Formula & Symmetry & System & Theory & Remark & Result \\
\hline
Ti-Mg compound TiMg & Pm-3m, No. 221 & (110) slab, 14.1 Å film & PET-OMat-S (machine-learned potential) & - & surface energy 0.98 J/m² \\
rubidium palladium mercury iodide (Rb$_2$PdHgI$_6$) & I4/mmm, No. 139 & - & PBEsol & doubtful: it includes the strain energy of another functional's geometry & formation energy -0.91 eV per atom \\
MnNa$_3$CAsO$_7$ & P2$_1$/m, No. 11 & - & PBEsol & - & density 3.282 g/cm³; mean distance to the nearest neighbour 1.756 Å; lattice constant a 5.170 Å; lattice constant b 6.912 Å; lattice constant c 9.143 Å; β of the conventional cell 90.38 ° \\
PbSiC$_2$ & P3m1, No. 156 & (11-20) slab, 6.8 Å film & HSE06@PBE & - & ionization potential 5.19 eV \\
titanium vanadium sulfide (TiVS$_4$) & P2/m, No. 10 & - & MACE-MPA-0 (machine-learned potential) & doubtful: it includes the strain energy of another functional's geometry & formation energy -1.01 eV per atom \\
Al4GeO8 & C2/m & - & r²SCAN & - & mean electron effective mass 0.43 electron masses \\
lanthanum yttrium niobium oxide (LaYNb$_2$O$_8$) & C2, No. 5 & N$_{\mathrm{O}}$ (site 4 of 4), 1 in 16 & vdW-DF2 & - & net spin moment of the cell 1 μB; largest spin moment on one atom 0.706 μB \\
Co3Zn2O8 & P63mc & - & PBEsol & - & formation energy -1.13 eV per atom \\